First-principles data

Within transition-state theory on r²SCAN+rVV10, the reaction Mo(MeCp)(CO)2(NO) → Mo(MeCp)(CO)2* + NO* (Mo(MeCp)(CO)2(NO) = dicarbonyl(methylcyclopentadienyl)(nitrosyl)molybdenum) on bare platinum(111) (1.07 nm² surface unit cell, gas-phase pressure of 10 Pa) (remark: this method missed its lab check on sticking probabilities; its electronic state is in doubt; the product can fall back, so it assumes a further step that takes 1 s) is found to have a log10 of the site-normalized net reaction rate in s⁻¹ at 150 °C, with competing channels neglected of 4.2, a log10 of the site-normalized net reaction rate in s⁻¹ at 250 °C, with competing channels neglected of 4.0, a log10 of the site-normalized net reaction rate in s⁻¹ at 350 °C, with competing channels neglected of 3.5 and a log10 of the site-normalized net reaction rate in s⁻¹ at 450 °C, with competing channels neglected of 3.0.